Relaxed structures from a DFT study of C on Ga's site at the As core of the perfect 60° dislocation in GaAs (F-43m)

They can include metastable forms and reference structures, such as a clean host or a free molecule. Learned potentials proposed many of the starting structures, and made any amorphous part.

The defect in the dipole's cell (As288CGa287, charge +1), relaxed in r2SCAN:
576
Lattice="18.9511 -19.7375 -0.8986 22.6495 19.7375 0.508 0 0 16.0337" pbc="T T T"
As 24.82 -0.434 -0.222
As 23.016 -3.709 0.03
Ga 18.327 -2.89 0.028
Ga 25.324 -2.871 0.023
As 20.648 -16.859 0.201
Ga 23.027 -16.024 0.19
As 23.187 -13.558 0.23
Ga 25.551 -12.77 0.242
As 25.607 -10.279 0.231
Ga 20.926 -9.452 0.229
As 20.873 -6.99 0.181
As 27.96 -6.932 0.21
Ga 23.181 -6.173 0.153
As 16.084 -3.741 0.174
As 30.338 -3.441 0.189
Ga 16.124 -16.036 0.261
As 16.276 -13.581 0.323
Ga 18.578 -12.738 0.264
As 18.621 -10.28 0.276
Ga 27.956 -9.454 0.27
Ga 16.265 -6.191 0.254
Ga 30.301 -5.999 0.272
Ga 14.07 -9.487 0.384
As 14.013 -7.063 0.393
Ga 11.824 -2.848 0.422
As 11.784 -10.284 0.508
Ga 32.879 -2.742 0.489
Ga 9.53 -6.219 0.619
As 12.358 -0.35 0.638
As 7.22 -6.978 0.711
As 9.582 -3.791 0.711
As 40.431 -0.438 0.656
As 33.505 -0.319 0.729
Ga 35.917 0.444 0.685
Ga 5.209 -2.853 0.839
As 36.462 2.869 0.83
Ga 8.353 0.294 0.896
As 5.846 -0.455 0.997
Ga 1.202 0.441 1.039
Ga 32.138 3.971 1
Ga 34.444 7.046 0.955
As 8.849 2.725 1.094
As 29.902 3.111 1.137
As 32.131 6.36 1.053
Ga 11.388 3.274 1.226
As 11.343 5.896 1.214
Ga 27.576 7.099 1.233
As 27.55 9.527 1.248
Ga 29.845 10.336 1.155
As 25.326 6.2 1.347
Ga 13.642 6.895 1.32
As 13.656 9.421 1.269
Ga 15.999 10.258 1.344
Ga 22.978 10.28 1.342
As 16.064 12.749 1.349
Ga 25.345 13.592 1.325
Ga 25.452 3.752 1.409
As 18.4 6.137 1.405
Ga 20.71 6.976 1.398
As 20.671 9.437 1.37
As 23.037 12.737 1.369
Ga 18.425 13.551 1.39
As 25.533 16.044 1.398
As 16.237 2.817 1.458
As 23.216 2.864 1.504
Ga 18.551 3.673 1.488
As 18.624 16.016 1.45
Ga 21 16.861 1.457
Ga 16.668 0.387 1.654
Ga 23.615 0.424 1.738
As 21.353 -0.44 1.763
As 28.271 -0.359 1.776
As 14.494 -0.705 1.901
Ga 21.795 -2.881 2.004
As 19.518 -3.717 2.052
As 26.605 -3.661 2.07
Ga 28.95 -2.774 2.122
Ga 30.268 0.904 2.062
Ga 19.537 -16.019 2.211
Ga 22.037 -12.733 2.235
As 22.091 -10.267 2.234
Ga 24.422 -9.455 2.225
As 24.388 -6.979 2.171
Ga 19.698 -6.174 2.18
Ga 26.717 -6.143 2.189
As 17.202 -16.882 2.251
As 19.708 -13.56 2.26
Ga 15.181 -12.73 2.342
As 29.126 -10.355 2.28
Ga 17.482 -9.459 2.288
As 17.418 -7.011 2.259
As 31.477 -6.899 2.304
Ga 14.991 -3.074 2.262
As 15.199 -10.295 2.377
Ga 12.872 -6.31 2.422
Ga 33.854 -6.129 2.448
As 12.769 -3.906 2.409
Ga 10.629 -9.509 2.526
As 34.016 -3.643 2.499
As 10.602 -7.106 2.587
Ga 36.454 -2.865 2.56
Ga 6.091 -6.191 2.738
As 36.972 -0.433 2.678
Ga 39.356 0.421 2.667
As 6.192 -3.76 2.828
Ga 8.493 -3.052 2.775
Ga 32.572 0.73 2.775
Ga 35.463 3.791 2.854
As 35.539 6.214 2.937
As 9.135 -0.699 3.033
As 2.329 -0.417 3.008
Ga 4.739 0.421 3.006
As 33.172 3.086 2.972
As 5.226 2.859 3.077
Ga 7.67 3.606 3.106
As 7.767 6.097 3.141
Ga 30.995 7.12 3.078
As 30.962 9.523 3.136
Ga 28.761 3.906 3.159
As 28.718 6.314 3.219
Ga 10.156 6.836 3.198
Ga 12.487 10.304 3.25
As 12.697 2.67 3.333
As 14.882 6.117 3.349
As 24.12 9.459 3.338
Ga 26.403 10.314 3.266
As 26.442 12.75 3.313
As 26.598 2.914 3.419
Ga 14.995 3.636 3.43
As 21.883 6.157 3.407
Ga 17.209 6.964 3.396
Ga 24.164 7.009 3.354
As 17.183 9.44 3.357
Ga 19.513 10.262 3.374
As 19.578 12.728 3.389
Ga 21.91 13.565 3.382
As 22.115 16.023 3.444
Ga 24.456 16.891 3.415
As 19.76 2.851 3.522
Ga 22.037 3.701 3.49
As 17.866 -0.458 3.738
Ga 13.219 0.245 3.711
Ga 20.139 0.404 3.725
Ga 27.04 0.497 3.727
As 24.817 -0.435 3.786
As 23.013 -3.707 4.039
Ga 18.355 -2.885 4.048
Ga 25.322 -2.872 4.031
As 20.654 -16.858 4.201
Ga 23.034 -16.03 4.188
As 23.192 -13.562 4.232
Ga 25.556 -12.773 4.242
As 25.607 -10.281 4.234
Ga 20.925 -9.452 4.238
As 20.873 -6.99 4.191
As 27.96 -6.934 4.213
Ga 23.18 -6.172 4.161
As 16.151 -3.814 4.248
As 30.337 -3.441 4.196
Ga 16.122 -16.035 4.267
As 16.274 -13.58 4.332
Ga 18.577 -12.738 4.273
As 18.62 -10.281 4.288
Ga 27.957 -9.459 4.265
Ga 16.285 -6.246 4.296
Ga 30.3 -5.999 4.277
Ga 14.068 -9.494 4.401
As 14.017 -7.074 4.416
Ga 11.669 -3.072 4.426
As 11.156 -0.707 4.438
As 11.778 -10.281 4.509
Ga 32.878 -2.742 4.496
Ga 9.471 -6.367 4.626
As 40.45 -0.437 4.65
As 7.161 -7.048 4.722
As 9.473 -3.985 4.738
As 33.501 -0.319 4.736
Ga 35.912 0.445 4.691
As 36.461 2.869 4.837
Ga 5.19 -2.856 4.858
As 5.752 -0.442 5.044
Ga 8.178 0.349 5.023
Ga 1.233 0.44 5.019
Ga 32.138 3.97 5.008
Ga 34.44 7.048 4.96
As 8.837 2.757 5.128
As 29.902 3.108 5.144
As 32.129 6.36 5.059
Ga 27.562 7.076 5.241
Ga 29.813 10.282 5.165
Ga 11.358 3.456 5.267
As 11.322 5.997 5.251
Ga 13.655 6.923 5.328
As 13.66 9.442 5.278
As 27.523 9.496 5.257
Ga 25.341 13.592 5.333
Ga 25.444 3.742 5.416
As 18.409 6.154 5.414
As 25.313 6.187 5.355
Ga 20.717 6.984 5.407
As 20.675 9.444 5.378
Ga 16.005 10.27 5.351
Ga 22.98 10.283 5.35
As 23.036 12.739 5.377
As 16.068 12.758 5.356
Ga 18.43 13.556 5.396
As 25.52 16.044 5.407
As 16.259 2.835 5.474
As 23.208 2.858 5.51
Ga 18.56 3.691 5.502
As 18.63 16.021 5.455
Ga 21.008 16.864 5.456
Ga 16.698 0.395 5.726
Ga 23.611 0.419 5.746
As 14.481 -0.549 5.762
As 21.35 -0.443 5.775
As 28.269 -0.36 5.785
Ga 21.803 -2.881 6.021
As 19.529 -3.716 6.075
As 26.604 -3.663 6.078
Ga 28.95 -2.775 6.131
Ga 30.266 0.903 6.073
Ga 19.537 -16.019 6.214
Ga 22.038 -12.732 6.238
As 22.09 -10.266 6.241
Ga 24.422 -9.454 6.231
As 24.387 -6.977 6.179
Ga 19.702 -6.174 6.194
Ga 26.718 -6.146 6.196
Ga 14.941 -2.949 6.191
As 17.203 -16.882 6.255
As 19.707 -13.558 6.269
As 29.119 -10.319 6.296
Ga 17.487 -9.474 6.311
As 17.431 -7.032 6.297
As 31.478 -6.889 6.313
Ga 15.18 -12.735 6.354
As 15.2 -10.301 6.392
Ga 12.871 -6.287 6.436
As 12.755 -3.876 6.425
Ga 10.636 -9.525 6.541
Ga 33.857 -6.124 6.456
As 34.019 -3.639 6.506
As 10.61 -7.127 6.601
Ga 36.458 -2.863 6.565
Ga 6.075 -6.207 6.75
As 36.976 -0.431 6.679
Ga 39.361 0.421 6.66
As 6.165 -3.774 6.845
Ga 8.467 -3.09 6.783
Ga 32.572 0.729 6.786
Ga 35.462 3.79 6.861
As 35.537 6.213 6.943
As 2.284 -0.415 7.027
Ga 4.663 0.436 7.039
As 33.171 3.085 6.981
As 9.061 -0.719 7.084
As 5.206 2.866 7.093
Ga 7.646 3.626 7.123
Ga 30.995 7.113 7.088
As 30.962 9.514 7.146
Ga 28.761 3.901 7.166
As 7.757 6.115 7.157
As 28.717 6.308 7.228
Ga 10.133 6.895 7.227
As 12.666 2.713 7.321
As 24.115 9.456 7.348
Ga 12.488 10.319 7.26
Ga 26.396 10.306 7.277
As 26.428 12.742 7.324
As 26.597 2.91 7.426
Ga 14.987 3.647 7.426
As 14.881 6.127 7.357
As 21.885 6.16 7.417
Ga 17.21 6.97 7.402
Ga 24.164 7.007 7.364
As 17.183 9.445 7.365
Ga 19.514 10.265 7.382
As 19.576 12.729 7.398
Ga 21.907 13.564 7.39
Ga 24.44 16.889 7.425
As 19.768 2.858 7.532
Ga 22.043 3.705 7.5
As 22.104 16.022 7.452
Ga 13.151 0.264 7.6
Ga 27.037 0.494 7.736
As 17.903 -0.442 7.774
As 24.813 -0.437 7.797
Ga 20.164 0.414 7.75
Ga 25.324 -2.874 8.043
As 23.016 -3.709 8.054
Ga 18.342 -2.876 8.056
As 20.641 -16.858 8.209
Ga 23.015 -16.018 8.197
As 23.185 -13.553 8.241
As 25.605 -10.271 8.245
Ga 20.927 -9.452 8.25
As 20.873 -6.989 8.207
As 27.96 -6.925 8.226
Ga 23.181 -6.174 8.174
As 16.105 -3.748 8.202
As 30.339 -3.438 8.206
Ga 16.126 -16.038 8.277
As 16.276 -13.582 8.343
Ga 25.547 -12.759 8.254
Ga 18.579 -12.74 8.289
As 18.622 -10.281 8.313
Ga 27.952 -9.444 8.285
Ga 16.266 -6.193 8.292
Ga 30.302 -5.996 8.288
Ga 14.068 -9.487 8.41
As 14.013 -7.063 8.425
Ga 11.639 -3.04 8.435
As 11.784 -10.292 8.522
Ga 32.883 -2.74 8.506
As 11.118 -0.672 8.451
Ga 9.468 -6.379 8.63
As 7.157 -7.054 8.73
As 9.463 -3.996 8.746
As 40.423 -0.438 8.659
As 33.509 -0.318 8.745
Ga 35.922 0.445 8.699
As 36.462 2.871 8.847
Ga 5.163 -2.86 8.87
Ga 1.187 0.444 9.029
Ga 32.138 3.968 9.017
Ga 34.444 7.04 8.971
As 5.693 -0.44 9.058
Ga 8.11 0.335 9.054
As 8.805 2.747 9.134
As 32.131 6.357 9.069
As 29.902 3.108 9.154
Ga 11.32 3.477 9.243
Ga 27.563 7.073 9.25
Ga 29.813 10.276 9.172
As 11.307 6.014 9.256
Ga 13.647 6.931 9.332
As 13.657 9.447 9.287
As 27.522 9.492 9.266
Ga 25.331 13.586 9.344
Ga 25.449 3.741 9.425
As 18.408 6.156 9.42
As 25.315 6.185 9.364
Ga 20.716 6.984 9.416
As 20.671 9.443 9.387
Ga 16.004 10.272 9.36
Ga 22.976 10.281 9.36
As 23.028 12.736 9.387
As 16.066 12.759 9.366
Ga 18.428 13.556 9.405
As 25.499 16.039 9.418
As 16.25 2.844 9.473
As 23.215 2.858 9.517
Ga 18.558 3.694 9.505
As 18.625 16.02 9.464
Ga 21 16.861 9.466
As 14.419 -0.518 9.716
Ga 16.665 0.403 9.721
As 21.352 -0.439 9.799
As 28.272 -0.361 9.792
Ga 23.615 0.419 9.763
Ga 21.795 -2.879 10.031
As 19.514 -3.708 10.084
As 26.607 -3.661 10.089
Ga 28.952 -2.774 10.14
Ga 30.271 0.901 10.076
Ga 19.538 -16.025 10.229
Ga 24.423 -9.454 10.244
As 24.391 -6.978 10.19
Ga 19.694 -6.166 10.205
Ga 26.719 -6.142 10.209
Ga 14.927 -2.906 10.178
As 17.203 -16.886 10.267
As 19.711 -13.566 10.28
Ga 22.039 -12.734 10.253
As 22.094 -10.268 10.253
As 29.117 -10.326 10.311
Ga 17.475 -9.439 10.322
As 17.407 -6.98 10.308
As 31.477 -6.893 10.324
Ga 15.182 -12.728 10.363
As 15.198 -10.291 10.402
Ga 12.863 -6.272 10.44
As 12.748 -3.854 10.42
Ga 10.64 -9.529 10.549
Ga 33.856 -6.127 10.467
As 34.018 -3.641 10.517
As 10.611 -7.132 10.605
Ga 36.457 -2.865 10.578
As 36.976 -0.434 10.694
Ga 39.36 0.418 10.682
Ga 6.069 -6.214 10.757
Ga 8.442 -3.114 10.784
Ga 32.576 0.73 10.793
As 6.141 -3.783 10.852
Ga 35.464 3.792 10.873
As 2.238 -0.413 11.031
Ga 4.594 0.452 11.031
As 33.172 3.087 10.991
As 35.539 6.217 10.958
As 8.922 -0.727 11.115
As 5.184 2.87 11.096
Ga 7.622 3.63 11.123
Ga 30.997 7.113 11.097
Ga 28.762 3.902 11.177
As 7.747 6.116 11.164
As 28.718 6.309 11.237
Ga 10.125 6.883 11.243
As 30.965 9.514 11.154
As 12.639 2.762 11.294
Ga 12.485 10.312 11.274
Ga 26.394 10.303 11.286
As 26.422 12.738 11.333
As 26.598 2.911 11.437
Ga 14.987 3.663 11.42
As 14.876 6.136 11.362
As 21.885 6.159 11.425
Ga 17.211 6.971 11.409
Ga 24.164 7.006 11.372
As 17.181 9.444 11.374
As 24.113 9.454 11.357
Ga 19.512 10.263 11.392
As 19.573 12.728 11.408
Ga 21.903 13.562 11.402
Ga 24.429 16.886 11.439
As 19.774 2.862 11.531
Ga 22.05 3.704 11.505
As 22.096 16.02 11.464
Ga 13.124 0.356 11.575
Ga 27.045 0.496 11.745
As 17.856 -0.432 11.782
As 24.823 -0.436 11.806
Ga 20.138 0.418 11.762
As 23.017 -3.709 12.058
Ga 18.329 -2.863 12.065
Ga 25.325 -2.873 12.051
As 20.645 -16.861 12.227
Ga 23.021 -16.027 12.218
As 20.875 -6.99 12.208
As 27.961 -6.929 12.238
Ga 23.183 -6.173 12.18
As 16.064 -3.657 12.234
As 30.339 -3.44 12.216
Ga 16.126 -16.039 12.286
As 16.277 -13.584 12.349
As 23.188 -13.56 12.256
Ga 25.549 -12.766 12.269
Ga 18.579 -12.74 12.291
As 18.623 -10.281 12.306
As 25.606 -10.277 12.258
Ga 20.928 -9.452 12.256
Ga 27.954 -9.451 12.299
Ga 16.244 -6.133 12.314
Ga 30.302 -5.998 12.299
Ga 14.069 -9.471 12.419
As 14.007 -7.042 12.432
Ga 11.611 -3.053 12.428
As 11.046 -0.677 12.369
As 11.784 -10.274 12.54
Ga 32.881 -2.741 12.515
Ga 9.474 -6.39 12.635
As 7.161 -7.055 12.736
As 9.45 -4.012 12.744
As 40.431 -0.44 12.681
Ga 35.918 0.444 12.71
As 33.506 -0.319 12.754
Ga 5.158 -2.865 12.885
As 36.463 2.868 12.856
As 5.593 -0.434 13.042
Ga 32.14 3.974 13.028
Ga 34.445 7.054 12.985
Ga 7.961 0.281 13.119
Ga 1.202 0.441 13.063
As 8.753 2.703 13.117
As 32.133 6.365 13.081
As 29.904 3.114 13.165
Ga 11.263 3.42 13.224
Ga 29.814 10.277 13.179
As 11.3 5.974 13.273
Ga 13.637 6.904 13.346
Ga 27.564 7.075 13.258
As 13.652 9.428 13.299
As 27.523 9.494 13.274
Ga 25.448 3.742 13.435
As 18.411 6.16 13.428
As 25.315 6.187 13.373
Ga 20.721 6.988 13.425
As 20.673 9.445 13.396
Ga 15.998 10.26 13.372
Ga 22.979 10.282 13.371
As 16.063 12.75 13.376
As 23.03 12.736 13.398
Ga 18.424 13.551 13.417
Ga 25.334 13.587 13.356
As 25.497 16.037 13.431
As 16.282 2.87 13.456
As 23.212 2.859 13.528
Ga 18.591 3.705 13.509
As 18.624 16.016 13.476
Ga 21 16.86 13.482
Ga 16.636 0.442 13.731
As 21.358 -0.442 13.792
As 28.274 -0.358 13.803
As 14.256 -0.312 13.803
Ga 23.618 0.421 13.764
Ga 21.796 -2.883 14.033
As 19.517 -3.714 14.079
As 26.607 -3.66 14.097
Ga 28.952 -2.773 14.149
Ga 30.27 0.907 14.089
Ga 19.537 -16.022 14.24
As 24.39 -6.979 14.198
Ga 19.699 -6.171 14.205
Ga 26.719 -6.143 14.218
Ga 14.876 -2.818 14.24
As 17.202 -16.884 14.277
As 19.709 -13.563 14.286
Ga 22.038 -12.734 14.261
As 22.092 -10.268 14.26
As 29.121 -10.341 14.321
Ga 17.481 -9.453 14.313
Ga 24.423 -9.455 14.253
As 17.417 -7.001 14.284
As 31.477 -6.897 14.332
Ga 15.182 -12.732 14.367
As 15.201 -10.296 14.401
As 12.733 -3.826 14.42
Ga 12.866 -6.255 14.451
Ga 33.854 -6.129 14.476
As 34.017 -3.643 14.525
Ga 10.64 -9.499 14.569
As 10.611 -7.093 14.631
Ga 36.455 -2.866 14.587
As 36.974 -0.434 14.704
Ga 39.357 0.419 14.694
Ga 6.096 -6.183 14.762
As 6.211 -3.752 14.847
Ga 8.504 -2.989 14.758
Ga 32.575 0.73 14.802
As 9.29 -0.686 14.875
Ga 35.464 3.791 14.88
As 33.174 3.086 14.999
As 35.54 6.214 14.964
As 2.272 -0.416 15.067
Ga 4.652 0.434 15.098
C 13.108 0.543 15.128
As 5.206 2.862 15.117
Ga 7.653 3.622 15.128
Ga 31 7.126 15.109
As 12.702 2.485 15.189
Ga 28.762 3.91 15.186
As 7.757 6.108 15.177
As 28.722 6.319 15.246
As 30.97 9.531 15.165
Ga 10.141 6.862 15.263
Ga 12.485 10.307 15.283
Ga 26.405 10.317 15.295
As 26.446 12.753 15.34
As 26.6 2.916 15.445
Ga 15.012 3.578 15.419
As 14.852 6.07 15.372
As 21.888 6.16 15.434
Ga 17.193 6.935 15.419
Ga 24.168 7.011 15.382
As 17.17 9.418 15.383
As 24.123 9.461 15.366
Ga 19.503 10.25 15.401
As 19.57 12.718 15.417
Ga 21.901 13.558 15.412
As 19.77 2.858 15.546
Ga 22.047 3.705 15.518
As 22.1 16.018 15.476
Ga 24.436 16.887 15.456
As 17.879 -0.452 15.745
Ga 20.151 0.413 15.749
Ga 27.042 0.499 15.753
